DFT results

Task: estimate the r2SCAN+rVV10 result for SiSe3 (P21/m).
Answer: mean density of states in a window of roughly ±0.2 eV centred on E_F 0.138 states/eV per atom

Task: estimate the PBEsol result for Hf2Zr6ON (Fm-3m) (ε_[110] = +1%, uniaxial).
Answer: cell volume per atom 18.2 Å3/atom